DFT results

| Formula | Space group | Functional | Result |
|---|---|---|---|
| Cs₄HBrCl₂ | P2/m | r2SCAN | electronic band gap at the r2SCAN level without SOC 3.61 eV |
| CsHgAmSe3 | Cmcm | r2SCAN+rVV10 | nearest-neighbour bond length d(Hg–Se) 2.61 Å; nearest-neighbour bond length d(Am–Se) 2.95 Å; nearest-neighbour bond length d(Cs–Se) 3.58 Å |
| C₈H₂₀I₄N₂O₂Pb | C2/c | r2SCAN+rVV10 | I 5p electron count per atom (filled states) 5.5; DOS-weighted average of E − E_VBM over occupied I 5p states -1.34 eV |
| C₈H₁₂ClN₃O | P-1 | r2SCAN+rVV10 | single-crystal elastic constant C24 0.6 GPa; single-crystal elastic constant C25 -5.0 GPa; single-crystal elastic constant C26 -1.8 GPa; single-crystal elastic constant C34 5.6 GPa; single-crystal elastic constant C35 -8.4 GPa; single-crystal elastic constant C36 -4.2 GPa |
| Hf₂YP₃ | Immm | r2SCAN | principal EFG component V_zz at the Y site -3.80 ×10²¹ V/m²; asymmetry parameter η of the Y EFG tensor 0.18; principal EFG component V_zz at the Hf site 5.56 ×10²¹ V/m²; asymmetry parameter η of the Hf EFG tensor 0.38; magnitude of the Hf quadrupole coupling constant 453 MHz; highest-frequency Hf NQR line 95.6 MHz |
| GaSr₂GeP | P2₁/m | r2SCAN+rVV10 | pressure derivative of the band gap -39.7 meV/GPa; calculated volume deformation potential of the band gap a_V 1.56 eV; calculated direct-gap volume deformation potential a_V 1.53 eV; bulk modulus under hydrostatic loading 39.3 GPa |
| Pd₄ZrHf₂Sb₄ | I-42m | r2SCAN | pressure derivative of the band gap 10.5 meV/GPa; calculated volume deformation potential of the band gap a_V -1.20 eV; calculated direct-gap volume deformation potential a_V -0.63 eV; bulk modulus under hydrostatic loading 114 GPa |
| Sc₆CP₂S₃ | C2/m | r2SCAN | single-crystal elastic constant C44 101 GPa; single-crystal elastic constant C55 70.4 GPa; single-crystal elastic constant C66 67.9 GPa; single-crystal elastic constant C15 8.7 GPa; single-crystal elastic constant C25 -6.8 GPa; single-crystal elastic constant C35 -4.0 GPa |
| Cd2Ti3O8 | C2/m | r2SCAN | V/N 12.0 Å³/atom |
| AuMgF₆ | R-3 | r2SCAN shifted to the HSE06 gap | n_∞ 1.75; ε_inf 3.05; refractive index at a wavelength of 589 nm 1.81; zero-frequency electronic birefringence Δn(0) 0.056; Δn at 589 nm 0.095; direct absorption edge (α = 1 μm⁻¹) 2.62 eV |
| PdNb₂Ti | F-43m | r2SCAN | V/N 16.6 Å³/atom |
| VCs₂Cl₃F | Immm | HSE06 | calculated direct band gap 3.98 eV |